Calculated properties

Formula	Space group	System	Method	Remark	Result
AuPb3	I-42m, tetragonal	r2SCAN structure	r2SCAN + Boltzmann transport with a constant relaxation time	this method missed its lab check on Hall coefficients for a constant mean free path; a component's sign depends on the scattering that is assumed	initial slope dρ_H/dB of the ordinary Hall resistivity for B ∥ a at 295 K (negative if electron-like) 2.65 ×10⁻¹⁰ m³/C; normal Hall coefficient at 295 K in a weak magnetic field parallel to c (negative for n-type conduction) 2.96 ×10⁻¹⁰ m³/C; ordinary Hall effect (OHE) coefficient averaged over orientations at 295 K (weak field, negative for electrons) 2.75 ×10⁻¹⁰ m³/C
O/ML-MoS2 at 0.7 O per nm²	-	reaction H2O(g) → O(surface) + H2(g), 1.40 nm² cell	rev-vdW-DF2//r2SCAN+rVV10	not checked against measurements	mean reaction energy between zero coverage and this coverage 1.87 eV
ZnF2 (110)	-	reaction Zn* + 2 F* + HI(g) → Zn vacancy + ZnFI(g) + HF(g) at a top Zn atom (originally bonded to 5 F), 1.65 nm² cell	ωB97M-V//r2SCAN+rVV10	r2SCAN+rVV10 missed its lab check on which materials etch	energy change of the overall reaction per etched atom 2.89 eV
amorphous phase of In-Ga-Zn-O with 1:1:4 cation stoichiometry	-	O atom (bonded to 1 In and 3 Zn; 3.62 Å from the defect) at interstitial H (charge -1; as a hydroxyl; nearest metals Ga at 2.5 Å, Zn at 2.7 Å, In at 2.8 Å, Ga at 3.4 Å and Zn at 3.6 Å)	LAK on r2SCAN geometries	such values missed their lab check; a learned potential made the glass; metals trap two of the electrons, and in HSE06 such forms are almost never as stable as charge +1; includes a lasting rearrangement of the glass	C_Q (e²qQ/h) of ¹⁷O 2.16 MHz